First-principles data

Compound & System & Method & Remark & Result \\
\hline
gas-phase reaction Ru(chd)(CO)2 + cyclo[NHSiH2NHSiH2] → RuH(cyclo[NSiH2NHSiH2])(chd)(CO)2 & second reactant: a molecular model of a silazane ring of two Si; surface modeled: silicon nitride; chd: 1,3-cyclohexadiene & r²SCAN-D4//ωB97X-D3(BJ) & not checked against measurements; the pair has a much lower bound form, so the molecule may stay on the site instead; a structure keeps a stray imaginary mode & reaction enthalpy at 298 K 14.1 kJ/mol \\
baddeleyite-type HfO$_{2}$ & oxygen divacancy (VO–VO), on the O site with 4 Hf neighbours at a mean 2.20 Å and the O site with 4 Hf neighbours at a mean 2.20 Å, net spin 0 μB at charge 0 and 1 μB at charge -1, in a metastable form at charge 0 & HSE06 & such barriers missed their lab check, and real ones can be far lower & classical capture barrier from the configuration-coordinate curves (electron capture at charge 0) 0.01 eV; Marcus capture barrier (electron capture at charge 0) 0.01 eV \\